Computed values

| crystal | symmetry | system | theory | remark | result |
|---|---|---|---|---|---|
| Si | Fd-3m | Be on Si's site at the perfect 60° dislocation, Burgers vector 1/2⟨110⟩, line along ⟨110⟩, glide plane (111), core structure: glide set, with a 5/7 ring and its core atoms paired along the line, one defect per 15.4 Å of line | DFT (r2SCAN) | - | distance from Be to its nearest atom (in the bulk, charge -2) 2.21 Å; Löwdin charge of Be (in the bulk, charge -2) 1.36 e |
| the reaction Ti(CH3)2Cp2* → Ti(CH2)(CH3)Cp2* + H* on Si-terminated C54-TiSi2(111) precovered with 8.8 Cl per nm² | - | 1.82 nm² cell | RPBE//rev-vdW-DF2 | the barrier may be far too high, as the path may not begin at the reactant's lowest pose; the surface itself rearranges; counts from the reactant's rearranged layer; the top may be too high, as its layer is in a higher form than the reactant's; may include a further rebuilding of the surface; only an estimate, as no saddle converged | energy of the transition state relative to the gas-phase reactant 3.93 eV |